Computed values

rev-vdW-DF2 run on TiMo3S8 (space group P-6m2, No. 187), neutral sulfur-site vacancy (VS) (site 4 of 4), simulation box of 36 atoms finished: mean radial shift ⟨Δr⟩ of the defect's first neighbours (negative if inward) = 0.006 Å, greatest distance moved by any host atom = 0.082 Å
SCAN run on GaAlAsP (space group Pm, No. 6) (remark: doubtful: it includes the strain energy of another functional's geometry) finished: alloy formation enthalpy from the Pmn21 parent compounds GaAlAs2 and GaAlP2 = 7.008 meV atom⁻¹